compound, space group, system, theory, remark, result
La1 Ni6 Si4, P-6m2, "neutral vacancy on the Si sublattice (V_Si) (9-fold site), 33-atom cell", r²SCAN, -, average outward breathing displacement of the defect's nearest neighbours -0.030 Å; maximum atomic displacement in the host lattice 0.034 Å
D024 TiPt3, -, "substitutional Mg impurity at the Ti site (Mg_Ti) (site 2 of 2), 1 in 12", MACE-MPA-0 (machine-learned potential), -, substitution energy E_sub 0.55 eV
Ba1 S4 Sn3, Pm, "substitutional In impurity at the Sn site (In_Sn) (site 3 of 3), 1 in 12", WC, doubtful: it includes the strain energy of another functional's geometry, substitution energy E_sub 0.55 eV
RhCo2Pt, I-4m2, "(100) surface, 3.7 Å film", GGA-PBEsol, -, surface energy per unit area 2.55 J/m^2